First-principles data

RPBE//rev-vdW-DF2 run on Ir(CH2CHCH2)(CO)3* dissociation into Ir(CO)3* and CH2CHCH2* on Ir(211) with 7.7 preadsorbed NH per nm², 1.82 nm² cell (remark: an adsorbed state may be short-lived; it may split as it lands; the barrier may be far too high, as the path may not begin at the reactant's lowest pose) finished: activation barrier from the adsorbed reactant = 1.44 eV